DFT results

r²SCAN+rVV10//rev-vdW-DF2 run on CH2CH* + O* → CH2C* + OH* on Pt(111) (remark: the same calculation in rev-vdW-DF2 missed its lab check) finished: transition-state energy relative to the separately adsorbed reactants = 1.49 eV
LAK on r²SCAN geometries run on amorphous phase of In-Ga-Zn-O with 3:1:2 cation stoichiometry, 36 In atoms, defect-free, quenched sample 6 (remark: such values missed their lab check, which had only other elements; a learned potential made the glass) finished: average magnitude of the ¹¹⁵In quadrupole coupling constant C_Q over all In atoms = 207 MHz, magnitude of the ¹¹⁵In quadrupole coupling constant C_Q averaged over the 17 atoms with 5 O nearest neighbors = 220 MHz, magnitude of the ¹¹⁵In quadrupole coupling constant C_Q averaged over the 18 atoms with 6 O nearest neighbors = 200 MHz